{"formula": "TaPt9Ga2", "sg": "P4/mmm", "case": "point defect Cd_Ga, substituted fraction x = 1/8", "xc": "r2SCAN+SOC", "remark": "doubtful: it includes the strain energy of another functional's geometry", "substitutional energy [eV]": 0.7}
{"formula": "TaVO5", "sg": "Pnma", "case": "Sn substituting for V, 1 in 4", "xc": "r2SCAN", "remark": "doubtful", "substitutional energy [eV]": 6.4}
{"formula": "Na2ZrSe3", "sg": "C2/m", "case": "point defect Ca_Na (site 1 of 3), substituted fraction x = 1/12", "xc": "SCAN", "remark": "doubtful: it includes the strain energy of another functional's geometry", "substitutional energy [eV]": -1.1}
{"formula": "Zr3Ga5", "sg": "Cmcm", "case": "point defect Na_Zr (9-fold site), substituted fraction x = 1/12", "xc": "HSE06", "substitutional energy [eV]": 2.5}
{"formula": "Hf3ZrS7Te", "sg": "P3m1", "case": "point defect Y_Zr, substituted fraction x = 1/4", "xc": "r2SCAN+D3(BJ)-ATM", "remark": "doubtful: it includes the strain energy of another functional's geometry", "substitutional energy [eV]": -0.3}
{"formula": "tetragonal ADA (H6AsNO4)", "case": "point defect S_N, substituted fraction x = 1/4", "xc": "PBEsol", "remark": "doubtful: the cell's symmetry or starting geometry may have kept it from a lower structure", "substitutional energy [eV]": 3.8}
{"formula": "Sc4Ge2N", "sg": "I4/mmm", "case": "S substituting for N, 1 in 5", "xc": "SOGGA11", "remark": "doubtful: it includes the strain energy of another functional's geometry", "substitutional energy [eV]": 1.5}
{"formula": "α-iron disilicide", "case": "point defect In_Si, substituted fraction x = 1/16", "xc": "SevenNet-0 (machine-learned potential)", "substitutional energy [eV]": 1.3}
{"formula": "delafossite CuAlO2", "sg": "R-3m", "case": "Co substituting for Cu, 1 in 16", "xc": "r2SCAN", "substitutional energy [eV]": 0.5}
{"formula": "ordered In0.875Ga0.125As", "sg": "I-4m2", "case": "point defect Sn_In (site 3 of 3), substituted fraction x = 1/14", "xc": "SG4", "substitutional energy [eV]": 0.6}
{"formula": "Sc3Pt2Al", "sg": "C2/m", "case": "point defect Cd_Al, substituted fraction x = 1/6", "xc": "SG4", "remark": "doubtful: it includes the strain energy of another functional's geometry", "substitutional energy [eV]": 0.5}
{"formula": "CaAu5", "sg": "P6/mmm", "case": "point defect Pd_Au (8-fold site), substituted fraction x = 1/30", "xc": "OFR2", "remark": "doubtful: it includes the strain energy of another functional's geometry", "substitutional energy [eV]": -0.5}